HSE06 on r2SCAN geometries predicts that an In atom (bonded to 5 O; to 6 O without the defect; 2.57 Å from the defect) at an O vacancy (charge 0; the missing O was bonded to 3 In and 1 Ga; nearest metals Ga at 1.8 Å, In at 2.0 Å, In at 2.3 Å, In at 2.6 Å and Ga at 3.6 Å) in amorphous form of InGaZnO4 (remark: such values missed their lab check, which had only other elements; a learned potential made the glass; it may ionize in a larger cell; the sign means little, as η is near 1) has a ¹¹⁵In C_Q of -187 MHz.

LAK on r2SCAN geometries predicts that an In atom (bonded to 5 O and 1 H; to 5 O without the defect; 1.81 Å from the defect) at interstitial H (charge -1; as H on metal; nearest metals Zn at 1.8 Å, In at 1.8 Å, Ga at 2.3 Å, Zn at 2.6 Å and In at 3.5 Å) in amorphous indium gallium zinc oxide with an atomic ratio of In:Ga:Zn = 3:1:2 (remark: such values missed their lab check, which had only other elements; a learned potential made the glass; usually not the lowest form at this charge) has a ¹¹⁵In C_Q of -337 MHz.

LAK on r2SCAN geometries gives an In atom (bonded to 5 O and 1 H; to 6 O without the defect; 1.89 Å from the defect) at an O vacancy holding two H (charge 0; as two H on metals; the missing O was bonded to 1 In, 1 Ga and 1 Zn; nearest metals Zn at 1.5 Å, Ga at 2.0 Å, In at 2.2 Å, Ga at 2.8 Å and Zn at 3.7 Å) in amorphous In-Ga-Zn oxide (In:Ga:Zn = 2:1:1) (remark: such values missed their lab check, which had only other elements; a learned potential made the glass) a ¹¹⁵In C_Q of 165 MHz.

r2SCAN with semicore states predicts that an In atom (bonded to 5 O at 2.09 to 2.26 Å) in amorphous In-Ga oxide (In:Ga = 1:1) (defect-free, quenched sample 3) (remark: such values missed their lab check, which had only other elements; a learned potential made the glass; the sign means little, as η is near 1) has a ¹¹⁵In C_Q of 228 MHz.

r2SCAN predicts that an In atom (neighbours O at 2.15, 2.15, 2.17, 2.21, 2.22 and 2.44 Å; nearest metal In at 3.24 Å; 2.68 Å from the defect) at interstitial H (charge +1; as a hydroxyl; nearest metals Zn at 2.3 Å, In at 2.6 Å, In at 2.7 Å, In at 2.7 Å and Zn at 3.0 Å) in amorphous indium gallium zinc oxide with an atomic ratio of In:Ga:Zn = 5:1:3 (remark: such values missed their lab check, which had only other elements; a learned potential made the glass) has a ¹¹⁵In C_Q of 78 MHz and an electric field gradient asymmetry parameter of 0.31.

r2SCAN with semicore states predicts that an In atom (bonded to 6 O at 2.11 to 2.35 Å) in amorphous indium gallium zinc oxide with an atomic ratio of In:Ga:Zn = 2:1:2 (defect-free quenched configuration #4) (remark: such values missed their lab check, which had only other elements; a learned potential made the glass; the sign means little, as η is near 1) has a ¹¹⁵In C_Q of 81 MHz.

r2SCAN predicts that an In atom (bonded to 6 O; 3.82 Å from the defect) at interstitial H (charge -1; as a hydroxyl; nearest metals Zn at 2.5 Å, In at 2.6 Å, In at 2.7 Å, In at 3.4 Å and In at 3.6 Å) in amorphous In-Ga-Zn oxide (In:Ga:Zn = 10:1:1) (remark: such values missed their lab check, which had only other elements; a learned potential made the glass; it may ionize in a larger cell; metals trap two of the electrons, and in HSE06 such forms are almost never as stable as charge +1; includes a lasting rearrangement of the glass) has a ¹¹⁵In C_Q of 205 MHz and an electric field gradient asymmetry parameter of 0.40.

HSE06 on r2SCAN geometries gives an In atom (bonded to 6 O; 3.50 Å from the defect) at an O vacancy (charge +2; the missing O was bonded to 1 In, 1 Ga and 1 Zn; nearest metals In at 2.3 Å, Zn at 2.5 Å, Ga at 2.7 Å, In at 3.4 Å and In at 3.5 Å) in amorphous indium gallium zinc oxide with an atomic ratio of In:Ga:Zn = 1:1:4 (remark: such values missed their lab check, which had only other elements; a learned potential made the glass) a ¹¹⁵In C_Q of 112 MHz.

LAK on r2SCAN geometries predicts that an In atom (bonded to 6 O at 2.10 to 2.57 Å) in amorphous In-Ga-Zn oxide (In:Ga:Zn = 2:2:1) (defect-free, quenched sample 8) (remark: such values missed their lab check, which had only other elements; a learned potential made the glass) has a ¹¹⁵In C_Q of -172 MHz.

HSE06 on r2SCAN geometries gives an In atom (bonded to 5 O; 3.90 Å from the defect) at an O vacancy (charge +2; the missing O was bonded to 2 In and 2 Zn; nearest metals In at 2.2 Å, Zn at 2.5 Å, Zn at 2.5 Å, In at 2.7 Å and In at 3.2 Å) in amorphous In-Zn-O with In:Zn = 1:3 (remark: such values missed their lab check, which had only other elements; a learned potential made the glass) a ¹¹⁵In C_Q of -90 MHz.

LAK on r2SCAN geometries predicts that an In atom (bonded to 6 O at 2.06 to 2.40 Å) in amorphous In2O3 (defect-free, quenched sample 2) (remark: such values missed their lab check, which had only other elements; a learned potential made the glass) has a ¹¹⁵In C_Q of -97 MHz.

LAK on r2SCAN geometries predicts that an In atom (bonded to 6 O at 2.12 to 2.24 Å) in amorphous In-Zn-O with In:Zn = 2:1 (defect-free quenched configuration #1) (remark: such values missed their lab check, which had only other elements; a learned potential made the glass) has a ¹¹⁵In C_Q of -109 MHz.

r2SCAN gives an In atom (bonded to 6 O; 2.85 Å from the defect) at interstitial H (charge -1; as H on metal; nearest metals In at 1.8 Å, In at 2.0 Å, In at 2.9 Å, In at 2.9 Å and In at 3.0 Å) in amorphous In-Zn-O with In:Zn = 1:1 (remark: such values missed their lab check, which had only other elements; a learned potential made the glass; usually not the lowest form at this charge) a ¹¹⁵In C_Q of 253 MHz and an electric field gradient asymmetry parameter of 0.51.

HSE06 on r2SCAN geometries gives an In atom (bonded to 5 O; 3.93 Å from the defect) at an O vacancy holding one H (charge -1; as H on metal; the missing O was bonded to 1 In, 1 Ga and 1 Zn; nearest metals Ga at 1.4 Å, In at 1.8 Å, Zn at 2.2 Å, In at 3.2 Å and Zn at 3.3 Å) in amorphous indium gallium zinc oxide with an atomic ratio of In:Ga:Zn = 4:2:3 (remark: such values missed their lab check, which had only other elements; a learned potential made the glass; it may ionize in a larger cell; metals trap two of the electrons, and in HSE06 such forms are almost never as stable as charge +1) a ¹¹⁵In C_Q of -261 MHz.

LAK on r2SCAN geometries gives an In atom (bonded to 6 O; 3.13 Å from the defect) at interstitial H (charge +1; as a hydroxyl; nearest metals In at 2.7 Å, In at 2.7 Å, In at 2.8 Å, In at 3.0 Å and In at 3.1 Å) in amorphous In-Ga-Zn oxide (In:Ga:Zn = 4:1:1) (remark: such values missed their lab check, which had only other elements; a learned potential made the glass; the structure isn't a minimum in HSE06; includes a lasting rearrangement of the glass) a ¹¹⁵In C_Q of 170 MHz.

HSE06 on r2SCAN geometries predicts that an In atom (bonded to 6 O; 2.90 Å from the defect) at interstitial H (charge +1; as a hydroxyl; nearest metals Ga at 2.5 Å, Zn at 2.6 Å, In at 2.7 Å, In at 2.9 Å and In at 3.1 Å) in amorphous indium gallium zinc oxide with an atomic ratio of In:Ga:Zn = 3:1:1 (remark: such values missed their lab check, which had only other elements; a learned potential made the glass) has a ¹¹⁵In C_Q of -241 MHz.

LAK on r2SCAN geometries predicts that an In atom (bonded to 5 O at 2.08 to 2.24 Å) in amorphous indium gallium zinc oxide with an atomic ratio of In:Ga:Zn = 1:3:2 (defect-free quenched configuration #2) (remark: such values missed their lab check, which had only other elements; a learned potential made the glass) has a ¹¹⁵In C_Q of 328 MHz.

HSE06 on r2SCAN geometries gives an In atom (bonded to 6 O; 3.70 Å from the defect) at interstitial H (charge -1; as H on metal; nearest metals Zn at 1.7 Å, Zn at 1.8 Å, Ga at 2.2 Å, Zn at 2.9 Å and Zn at 3.1 Å) in amorphous In-Ga-Zn oxide (In:Ga:Zn = 1:1:2) (remark: such values missed their lab check, which had only other elements; a learned potential made the glass; usually not the lowest form at this charge; includes a lasting rearrangement of the glass) a ¹¹⁵In C_Q of 373 MHz.

r2SCAN gives an In atom (bonded to 6 O at 2.16 to 2.35 Å) in amorphous In-Zn-O with In:Zn = 5:1 (defect-free quenched configuration #2) (remark: such values missed their lab check, which had only other elements; a learned potential made the glass) a ¹¹⁵In C_Q of 142 MHz and an electric field gradient asymmetry parameter of 0.68.

LAK on r2SCAN geometries gives an In atom (bonded to 6 O; to 5 O without the defect; 3.81 Å from the defect) at an O vacancy holding one H (charge -1; as H on metal; the missing O was bonded to 1 In, 2 Ga and 1 Zn; nearest metals Ga at 1.3 Å, In at 1.7 Å, Zn at 2.7 Å, Ga at 3.1 Å and Zn at 3.3 Å) in amorphous In-Ga-Zn oxide (In:Ga:Zn = 2:1:3) (remark: such values missed their lab check, which had only other elements; a learned potential made the glass; metals trap two of the electrons, and in HSE06 such forms are almost never as stable as charge +1) a ¹¹⁵In C_Q of 170 MHz.

r2SCAN with semicore states gives an In atom (bonded to 5 O at 2.05 to 2.27 Å) in amorphous In-Ga-O with In:Ga = 1:2 (defect-free quenched configuration #2) (remark: such values missed their lab check, which had only other elements; a learned potential made the glass) a ¹¹⁵In C_Q of -323 MHz.

LAK on r2SCAN geometries predicts that an In atom (bonded to 5 O; 2.87 Å from the defect) at interstitial H (charge +1; as a hydroxyl; nearest metals Ga at 2.4 Å, In at 2.6 Å, In at 2.9 Å, In at 2.9 Å and In at 3.1 Å) in amorphous In-Ga-Zn oxide (In:Ga:Zn = 3:2:1) (remark: such values missed their lab check, which had only other elements; a learned potential made the glass; includes a lasting rearrangement of the glass) has a ¹¹⁵In C_Q of -285 MHz.

LAK on r2SCAN geometries predicts that an In atom (bonded to 5 O; to 6 O without the defect; 3.66 Å from the defect) at an O vacancy holding two H (charge +2; as one H on metal and a hydroxyl; the missing O was bonded to 2 In and 2 Zn; nearest metals Zn at 1.9 Å, In at 2.0 Å, In at 2.3 Å, Zn at 3.0 Å and Zn at 3.5 Å) in amorphous In-Zn-O with In:Zn = 1:2 (remark: such values missed their lab check, which had only other elements; a learned potential made the glass) has a ¹¹⁵In C_Q of 351 MHz.

r2SCAN predicts that an In atom (bonded to 6 O; 2.57 Å from the defect) at interstitial H (charge -1; as a hydroxyl; nearest metals Ga at 2.5 Å, In at 2.6 Å, Ga at 2.7 Å, Ga at 3.0 Å and Ga at 3.1 Å) in amorphous In-Ga oxide (In:Ga = 1:5) (remark: such values missed their lab check, which had only other elements; a learned potential made the glass; metals trap two of the electrons, and in HSE06 such forms are almost never as stable as charge +1) has a ¹¹⁵In C_Q of 55 MHz and an electric field gradient asymmetry parameter of 0.55.